Crystal & Case & Theory & Remark & ΔE$_{seg}$, most stable site, referenced to the like site in bulk RuAl (negative for binding) [eV] \\
\hline
interstitially dissolved B at the Σ3 (111)[1$\bar{1}$0] symmetric tilt grain boundary in CsCl-type RuAl & number of solute atoms per unit GB area = 1.62 nm⁻² & RPBE & not checked against measurements & -0.11 \\